Calculated properties

Task: estimate the vdW-DF3-opt2 result for InGeSe<sub>3</sub> (P-31m).
Answer: magnetization M 0.00 μB per atom

Task: estimate the HSE06 result for GaFe<sub>2</sub>LaCa<sub>2</sub>O<sub>8</sub> (Pmc2<sub>1</sub>).
Answer: magnetization M 0.00 μB per atom

Task: estimate the r2SCAN+rVV10 result for V<sub>5</sub>As<sub>3</sub> (Pnma).
Answer: magnetization M 0.25 μB per atom

Q: What does r2SCAN+rVV10 give for Cu2HgSiSeS3 (Cm)?
A: The magnetization M is 0.00 μB per atom.

Task: estimate the r²SCAN result for LuWN2 (P63/mmc).
Answer: magnetization M 0.00 μB per atom

Q: What does HSE06+D3 give for PtAsS (Pbcn)?
A: The magnetization M is 0.00 μB per atom.

Task: estimate the r2SCAN+rVV10 result for patronite VS<sub>4</sub> (C2/c).
Answer: magnetization M 0.00 μB per atom

Task: estimate the r²SCAN result for Cd<sub>3</sub>SiO<sub>5</sub> (P4/nmm).
Answer: magnetization M 0.00 μB per atom

Q: What does r2SCAN+rVV10 give for BeHg<sub>3</sub>Te<sub>4</sub> (I-42m)?
A: The magnetization M is 0.00 μB per atom.

Task: estimate the B3LYP result for Cu<sub>2</sub>SiS<sub>3</sub> (Cc).
Answer: magnetization M 0.00 μB per atom

Q: What does r2SCAN+rVV10 give for FeGa15Si8Te8 (C2)?
A: The magnetization M is 0.00 μB per atom.

Task: estimate the r2SCAN+rVV10 result for RhLa<sub>5</sub>Sb<sub>2</sub> (Pnma) (remark: the magnetic order is undecided).
Answer: magnetization M 0.03 μB per atom

Task: estimate the r2SCAN+rVV10 result for RhCaTeO<sub>6</sub> (P312) (remark: the magnetic order is undecided).
Answer: magnetization M 0.11 μB per atom

Q: What does r²SCAN give for In<sub>9</sub>BaLi<sub>3</sub> (C2/m)?
A: The magnetization M is 0.00 μB per atom.

Task: estimate the r²SCAN result for Sc<sub>6</sub>GeS<sub>3</sub> (C2/m).
Answer: magnetization M 0.00 μB per atom

Q: What does r²SCAN give for Yb(NO3)3 (#14) (remark: the magnetic order is undecided)?
A: The magnetization M is 0.00 μB per atom.

Task: estimate the r²SCAN result for Ca<sub>7</sub>Zr<sub>8</sub>GeB<sub>16</sub>O<sub>48</sub> (R3).
Answer: magnetization M 0.00 μB per atom

Task: estimate the r²SCAN result for schafarzikite-type MnSb<sub>2</sub>O<sub>4</sub>.
Answer: magnetization M 0.00 μB per atom

Q: What does r²SCAN give for V12FeGe3 (Pmmm)?
A: The magnetization M is 0.04 μB per atom.

Task: estimate the r²SCAN result for Sn<sub>2</sub>ZnMgAs<sub>2</sub>P<sub>2</sub> (C2).
Answer: magnetization M 0.00 μB per atom

Task: estimate the r²SCAN result for GaRu<sub>32</sub>Mg<sub>31</sub>P<sub>32</sub> (Cm).
Answer: magnetization M 0.00 μB per atom

Q: What does B3LYP give for ZrBi<sub>8</sub>Lu<sub>7</sub>O<sub>32</sub> (I222)?
A: The magnetization M is 0.00 μB per atom.

Q: What does r²SCAN give for Al<sub>2</sub>CaP<sub>2</sub> (P6<sub>3</sub>/mmc)?
A: The magnetization M is 0.00 μB per atom.

Q: What does r²SCAN give for FeCoGa4 (I4/mmm)?
A: The magnetization M is 0.09 μB per atom.

Q: What does r²SCAN give for Nb<sub>2</sub>N (Pnma)?
A: The magnetization M is 0.00 μB per atom.

Task: estimate the r2SCAN+rVV10 result for SnTl<sub>2</sub>Sb<sub>2</sub>Te<sub>6</sub> (P-31m).
Answer: magnetization M 0.00 μB per atom

Q: What does HSE06 give for CaSiN<sub>2</sub> (Pbca)?
A: The magnetization M is 0.00 μB per atom.

Q: What does r²SCAN give for AlHg<sub>2</sub>CuTe<sub>4</sub> (Pmn2<sub>1</sub>)?
A: The magnetization M is 0.00 μB per atom.

Q: What does r²SCAN give for ScAsTe (Pnma)?
A: The magnetization M is 0.00 μB per atom.

Q: What does r²SCAN give for BiGa<sub>2</sub>Sm<sub>5</sub> (I4/mcm) (remark: 4f moments left out)?
A: The magnetization M is 0.10 μB per atom.

Task: estimate the r2SCAN+rVV10 result for AlB2-type ZrB<sub>2</sub> (P6/mmm).
Answer: magnetization M 0.00 μB per atom

Task: estimate the r²SCAN result for Sn<sub>2</sub>BeMgAs<sub>4</sub> (I-4).
Answer: magnetization M 0.00 μB per atom